First-principles data

- Tm2ZnS4 (space group Pnma): r²SCAN one-dimensional rms displacement of Tm atoms at 0 K 0.035 Å, one-dimensional rms displacement of Zn atoms at 0 K 0.048 Å, one-dimensional rms displacement of S atoms at 0 K 0.051 Å
- KPb2I5 (space group I4/mcm): r2SCAN+rVV10 one-dimensional rms displacement of K atoms at 0 K 0.078 Å, one-dimensional rms displacement of Pb atoms at 0 K 0.047 Å, one-dimensional rms displacement of I atoms at 0 K 0.049 Å
- potassium monosilicide (space group P-43n): r²SCAN one-dimensional rms displacement of K atoms at 0 K 0.070 Å, one-dimensional rms displacement of Si atoms at 0 K 0.064 Å
- Zr5AgSb3 (space group P6_3/mcm): r²SCAN one-dimensional rms displacement of Zr atoms at 0 K 0.037 Å, one-dimensional rms displacement of Ag atoms at 0 K 0.039 Å, one-dimensional rms displacement of Sb atoms at 0 K 0.035 Å
- BaSb3 (space group C2/m): r2SCAN+rVV10 one-dimensional rms displacement of Ba atoms at 0 K 0.042 Å, one-dimensional rms displacement of Sb atoms at 0 K 0.043 Å
- YAlTe2 (space group Pm): r2SCAN+rVV10 one-dimensional rms displacement of Y atoms at 0 K 0.040 Å, one-dimensional rms displacement of Al atoms at 0 K 0.059 Å, one-dimensional rms displacement of Te atoms at 0 K 0.038 Å
- Cs4HF3 (space group Pm-3m): r2SCAN+rVV10 one-dimensional rms displacement of Cs atoms at 0 K 0.050 Å, one-dimensional rms displacement of H atoms at 0 K 0.164 Å, one-dimensional rms displacement of F atoms at 0 K 0.081 Å
- Bi2Sn3Se6 (space group R-3m): r2SCAN+rVV10 one-dimensional rms displacement of Bi atoms at 0 K 0.038 Å, one-dimensional rms displacement of Sn atoms at 0 K 0.046 Å, one-dimensional rms displacement of Se atoms at 0 K 0.046 Å